Rh₆MnTa (P4/mmm, No. 123), tantalum-site niobium, 1/4 substitution by r2SCAN+rVV10 → substitution energy 0.24 eV
Al₄As₃Sb (I4̄2m, No. 121), antimony-site bismuth, 1/4 substitution by DFT (r2SCAN) → calculated largest energy gap near the Fermi level 1.400 eV, calculated highest occupied to lowest unoccupied eigenvalue gap 1.400 eV
(001)-oriented tetragonal gadolinium orthoniobate surface, d_slab = 11.0 Å by DFT (PBEsol) → largest atomic spin magnetic moment 6.872 Bohr magnetons
(001)-oriented metallic rhodium surface, d_slab = 17.0 Å by DFT-LDA (remark: doubtful: it includes the strain energy of another functional's geometry) → surface formation energy 3.02 J m⁻²
Nb3VTe8 (R-3m), sheet, 2 layers by rVV10 (remark: not the ground state) → net magnetic moment μ 0.21 Bohr magnetons per atom
Zn₄S₂SeTe (P3m1, No. 156), neutral selenium-on-sulfur antisite (site 2 of 4), 48-site supercell, all Δμ = 0 relative to the elemental phases by DFT (r2SCAN) → formation energy E_f 0.20 eV
Pt₄LuY₃Li₄Ge₄ (P4̄3m, No. 215) by ωB97X → calculated energy gap 4.53 eV
Mo₂V, (010) film, ~11 Å slab cut parallel to {110} of the cubic parent structure, with Cr occupying the outermost V sites by DFT (r2SCAN) → electron work function 4.55 eV
RhTaSi (Pnma, No. 62) by hybrid DFT (HSE06) → electronic density of states near the Fermi level (within about 0.4 eV) 0.197 states/eV per atom
AuSiAs (P1, No. 1), silicon-site tin (site 2 of 2), 1/12 substitution by PET-MAD-S 1.6 (machine-learned potential) → substitution energy 0.30 eV
(100)-oriented PbCs₂Br₄ surface (C2/m, No. 12), d_slab = 12.5 Å by DFT (PBEsol) → surface formation energy 0.13 J m⁻²
Al₄Ga₂AuLa (P4/mmm, No. 123) by HSEsol → c33 153.9 GPa, c44 63.68 GPa, polycrystalline Poisson's ratio ν (Hill average) 0.298
Al₃InSb₄ (P1, No. 1) by DFT (PBEsol) → orientationally averaged effective hole mass (harmonic average) 0.142 m₀
(112̄0)-oriented Nb₃ZrCN₃ surface (P3m1, No. 156), d_slab = 7.6 Å by hybrid DFT (HSE06) → calculated energy gap 0.00 eV
(110)-oriented AuSn surface (Pm3̄m, No. 221), d_slab = 7.4 Å by hybrid DFT (HSE06) → electronic density of states near the Fermi level (within about 0.2 eV) 0.286 states/eV per atom
Ga₄PAs₃ (Pm, No. 6), arsenic-site germanium (site 5 of 6), 1/12 substitution by DFT (r2SCAN) → a-axis lattice constant 6.864 Å, unit-cell parameter b 3.959 Å, cell length c 13.22 Å, mean dopant–neighbour distance over the 4 closest atoms 2.417 Å, ΔV/V (per-atom volumes) 0.108 %
(100)-oriented SnSrS₂ surface (Pmn2₁, No. 31), d_slab = 4.1 Å by DFT (r2SCAN) → valence band maximum below the vacuum level 4.61 eV
SnAgPd₂ (Fm3̄m, No. 225) by r2SCAN+SOC → calculated energy gap 0.00 eV
AlGa₂As₂P (F222, No. 22) by SevenNet-0 (machine-learned potential) → mean atomic volume 18.4 Å³ per atom
(001)-oriented AgZr₄ surface (I4/mmm, No. 139), d_slab = 10.6 Å by HISS → calculated energy gap 0.00 eV
B₄PAsSb₂ (Pmm2, No. 25), arsenic-site sulfur, 1/8 substitution by DFT (PBEsol) → calculated highest occupied to lowest unoccupied eigenvalue gap 0.000 eV
B4 magnesium selenide, magnesium-site bismuth, 1/24 substitution by r2SCAN+D3(BJ) → total spin magnetic moment of the cell 1 Bohr magnetons, largest atomic spin magnetic moment 0.374 Bohr magnetons
Y3CuZn2 (P4/mmm), (110) surface, 9.8 Å film by hybrid DFT (HSE06) (remark: doubtful: it includes the strain energy of another functional's geometry) → surface formation energy 1.13 J m⁻²
Mo₄Ta₂BC₃ (Amm2, No. 38) by DFT-LDA (remark: doubtful: it includes the strain energy of another functional's geometry) → E_mix (ref. TaMo₂B₂ and TaMo₂C₂, both P4/mbm) 26.73 meV per atom